DFT-r2SCAN gives In migration by the vacancy mechanism in V2N (P-31m) (on V's site, paired with a vacancy of V, rich limits set by the pure elements or spontaneous vacancies, ignoring other compounds) (remark: this method missed its lab check; diffusion in real samples may be far faster) an activation energy of diffusion with equilibrium vacancies, V-rich of 4.98 eV and an activation energy of diffusion with equilibrium vacancies, N-rich of 3.33 eV.
optB86b-vdW on r²SCAN geometries predicts that Sn diffusion via vacancies in TaC (Fm-3m, No. 225) (C-site species + V_C pair, chemical-potential range cut off by elemental precipitation or spontaneous vacancies, stability against other compounds not imposed) (remark: the same calculation in r2SCAN missed its lab check; diffusion in real samples may be far faster) has an activation energy of diffusion with equilibrium vacancies, Ta-rich of 3.06 eV and an activation energy of diffusion with equilibrium vacancies, C-rich of 3.66 eV.
DFT-r2SCAN gives Au diffusion via vacancies in NbAl3 (I4/mmm, No. 139) (Al-site species + V_Al pair, chemical-potential range cut off by elemental precipitation or spontaneous vacancies, stability against other compounds not imposed) (remark: this method missed its lab check; diffusion in real samples may be far faster) an activation energy of diffusion with equilibrium vacancies, Nb-rich of 3.59 eV and an activation energy of diffusion with equilibrium vacancies, Al-rich of 4.23 eV.
DFT-r2SCAN gives La diffusion via vacancies in TaN (P-6m2, No. 187) (Ta-site species + V_Ta pair, chemical-potential range cut off by elemental precipitation or spontaneous vacancies, stability against other compounds not imposed) (remark: this method missed its lab check; may not be converged with the cell's size; a structure wasn't relaxed in its final electronic state; diffusion in real samples may be far faster) an activation energy of diffusion with equilibrium vacancies, Ta-rich of 6.06 eV and an activation energy of diffusion with equilibrium vacancies, N-rich of 3.41 eV.